compound	space group	case	theory	remark	result
Sr4Al6O12S	I-43m	(110) surface	r2SCAN meta-GGA	-	ionisation energy 4.30 eV
Cl2H6MgN2	Imma, orthorhombic	-	r²SCAN+rVV10	-	density 1.77 g/cm³; energy above the convex hull of competing phases -87 meV atom⁻¹; atomisation energy per atom 3.52 eV per atom
GaPtTi6(210) surface	Pm-3, cubic	-	r2SCAN meta-GGA	-	work function Φ 3.89 eV
F5K2Pd	P4/mmm, tetragonal	-	r²SCAN+rVV10	-	largest site-resolved magnetic moment 0.41 μB; net magnetization 0.00 T; energy of the lowest non-ferromagnetic order relative to the ferromagnetic state -41 meV per magnetic atom
CuInS5Zn3	P1, triclinic	-	HSE06 hybrid DFT	-	calculated E_g 2.18 eV
Ir5Y6	Immm, orthorhombic	-	r2SCAN meta-GGA	-	compression modulus 117 GPa
AlO3Rb3	C2/m, monoclinic	-	r2SCAN meta-GGA	-	cell volume per atom 19.4 Å3/atom
Fe3Al2B2	Cmmm	(061) surface	r2SCAN meta-GGA	-	work function Φ 4.67 eV
MgSb2Te4	R-3m	-	r²SCAN+rVV10	the crystal is unstable	energy needed to release solid antimony 0.04 eV per Sb atom
Be2MgTe3	Cc, monoclinic	-	derived from diffusion Monte Carlo on cohesion (with LDA's fixed nodes) and from the RPA on formation and cohesion (on r²SCAN's orbitals)	-	RPA underbinding in the cohesive energy 0.16 eV per atom
BrLi6O5P	F-43m, cubic	-	HSE06 hybrid DFT	-	calculated minimum direct band gap 7.06 eV
Hf4TcZn3	P4/mmm, tetragonal	-	r2SCAN meta-GGA	-	formation energy from the elements -0.37 eV per atom
As3InRh4(001) surface	Imm2, orthorhombic	-	r2SCAN meta-GGA	-	γ_surf 1.25 J/m2
Ba3La4O9	R3, rhombohedral	-	r2SCAN meta-GGA	-	total magnetic moment per atom 0.00 μB per atom
CaLa2NSn(110) surface	P4/mmm, tetragonal	-	r2SCAN meta-GGA	-	γ_surf 0.88 J/m2
KLi2(OH)3	P21/m	-	r²SCAN+rVV10	-	modulus of rigidity 21 GPa; modulus of elasticity 54 GPa